DFT results

crystal  system  theory  remark  log10 of the rate constant in cm³ molecule⁻¹ s⁻¹ (100 °C, high-pressure limit)  log10 of the rate constant in cm³ molecule⁻¹ s⁻¹ (200 °C, high-pressure limit)  log10 of the rate constant in cm³ molecule⁻¹ s⁻¹ (300 °C, high-pressure limit)  log10 of the rate constant in cm³ molecule⁻¹ s⁻¹ (400 °C, high-pressure limit)
formation of Mo(OH)F4I from MoOF4 and HI via gas-phase addition  -  transition-state theory with Eckart tunneling on PW6B95-D3(BJ)//ωB97X-D3(BJ)  not checked against measurements; may be far slower at low pressure  -28.5  -25.4  -23.2  -21.7
the gas-phase oxidative addition PtCl2(CO) + NH3 → PtH(NH2)Cl2(CO)  -  transition-state theory with Eckart tunneling on CCSD(T)//ωB97X-D3(BJ)  the same calculation in ωB97M-V missed its lab check on rates; may be far slower at low pressure; the pair may be trapped as a complex; its basis overbinds saddles with such heavy atoms, so the barrier is probably too low  -19.1  -18.0  -17.1  -16.5
the gas-phase abstraction PtCl2(CO)2 + SiCl3 → PtCl(CO)2 + SiCl4  -  transition-state theory with Eckart tunneling on PW6B95-D3(BJ)//ωB97X-D3(BJ)  not checked against measurements; overstated, as the saddle lies below the reactants; strong spin-orbit coupling is left out  -9.7  -10.4  -11.2  -11.7
gas-phase silyl group transfer between TaBr5 and SiH2Cl2 producing Ta(SiHCl2)Br4 and HBr  -  transition-state theory with Eckart tunneling on ωB97M-V//ωB97X-D3(BJ)  not checked against measurements  -34.5  -30.3  -27.5  -25.6
gas-phase reaction HfCpCl3 + SiH3OH → Hf(OSiH3)CpCl2 + HCl  second reactant: a molecular model of a lone silanol, in its smallest model; surface modeled: silica  transition-state theory with Eckart tunneling on PBE0-D3(BJ)//ωB97X-D3(BJ)  not checked against measurements  -16.9  -16.6  -16.4  -16.2
homogeneous gas reaction MoO2F2 + H → MoO2F + HF (abstraction by H)  -  transition-state theory with Eckart tunneling on PBE0-D3(BJ)//ωB97X-D3(BJ)  not checked against measurements  -18.1  -16.6  -15.5  -14.8
SiH4 + SiH2 → Si2H6 (insertion, gas phase)  -  transition-state theory with Eckart tunneling on CCSD(T)//ωB97X-D3(BJ)  the same calculation in ωB97M-V missed its lab check on rates; part of the path wasn't followed, so the barrier may be higher; overstated, as the saddle lies below the reactants; may be far slower at low pressure  -9.4  -9.6  -9.9  -10.1
gas-phase abstraction Ir(MeCp)(chd) + CH3 → Ir(cyclo[C(CH2)CHCHCHCH])(chd) + CH4  chd: 1,3-cyclohexadiene  transition-state theory with Eckart tunneling on PW6B95-D3(BJ)//ωB97X-D3(BJ)  not checked against measurements  -17.6  -16.9  -16.4  -15.9
gas-phase reaction CH3C(O)OH + Si(CH3)(OSiH3)3 → CH4 + Si(OSiH3)3(OC(O)(CH3))  second reactant: a molecular model of a methyl; surface modeled: a low-k organosilicate  transition-state theory with Eckart tunneling on PBE0-D3(BJ)//ωB97X-D3(BJ)  not checked against measurements  -35.6  -31.6  -29.0  -27.0
the gas-phase protolysis WO2Cl2 + CH3OH → WO2(CH3O)Cl + HCl  -  transition-state theory with Eckart tunneling on r2SCAN-D4//ωB97X-D3(BJ)  the same calculation in ωB97M-V missed its lab check on rates  -15.7  -15.4  -15.2  -15.0
gas-phase silylation MoCp(CO)2(NO) + SiH4 → Mo(SiH3)(CO)2(NO) + CpH  -  transition-state theory with Eckart tunneling on r2SCAN-D4//ωB97X-D3(BJ)  not checked against measurements  -45.6  -38.7  -34.3  -31.1
gas-phase reaction Hf(CH3O)(MeCp)2(CH3) + HOSiH2OSiH2OH → Hf(OSiH2OSiH2OH)(CH3O)(MeCp)2 + CH4  second reactant: a molecular model of a pair of neighbouring silanols; surface modeled: silica  transition-state theory with Eckart tunneling on r2SCAN-D4//ωB97X-D3(BJ)  not checked against measurements; a proton relay through the neighboring OH wasn't searched, and can be far lower  -18.7  -18.6  -18.6  -18.5